First-principles data

According to GGA-PBEsol, IrLi$_2$Si$_3$(10-10) surface [P6$_3$/mmc] (8.6 Å slab) has a work function Φ of 3.94 eV.
At the DFT-LDA level, NbNiRh(1 0 0) surface [Amm2] (9.6 Å slab) shows a work function Φ of 4.74 eV.
At the HSE level, the (10-10) surface of MnFeAs [P-62m] (10.7 Å film) shows a work function Φ of 4.27 eV.
At the r²SCAN level, the (101) surface of Hf3Ge2 [P4/mbm] (8.1 Å film) shows a work function Φ of 3.88 eV.
At the r²SCAN level, NbNi(1 0 1) surface [P4/mmm] (13.2 Å slab) shows a work function Φ of 4.66 eV.
At the PBEsol+SOC level, the (100) surface of NdRh2P2 [P4/nmm] (4.1 Å film) shows a work function Φ of 3.94 eV.
At the GGA-PBEsol level, In$_5$Rh$_2$(0 0 1) surface [C2/m] (14.3 Å slab) shows a work function Φ of 4.00 eV.
According to DFT-LDA, In$_2$PdSc(0 0 1) surface [Cmcm] (14.5 Å slab) has a work function Φ of 4.05 eV.
At the optB88-vdW level, the (110) surface of TaRhCuGa [F-43m] (6.5 Å film) shows a work function Φ of 4.78 eV.
At the GGA-PBEsol level, AuFeSb$_4$(1 1 0) surface [P2/m] (9.4 Å slab) shows a work function Φ of 4.56 eV.
At the GGA-PBEsol level, the (110) surface of La2YNi [P4mm] (7.4 Å film) shows a work function Φ of 2.93 eV.
At the GGA-PBEsol level, PdSr$_2$(1 0 0) surface [I4/mcm] (14.9 Å slab) shows a work function Φ of 2.41 eV.
At the r²SCAN level, InPd$_2$Zr$_3$(1 1 0) surface [P4/mmm] (6.6 Å slab) shows a work function Φ of 3.77 eV.
At the v2-sregTM level, a (0001) film of Mg4IrCu2 (about 14 Å thick (on the ordered crystal's own axes)) shows a work function Φ of 3.44 eV.
According to DFT-LDA, Ag$_2$ScY$_3$(1 0 1) surface [P4/mmm] (13.6 Å slab) has a work function Φ of 3.59 eV.
At the r²SCAN level, a thin film exposing the (100) face of Pt$_5$Rh (~10 Å thick, outermost Pt replaced by Ir) shows a work function Φ of 5.70 eV.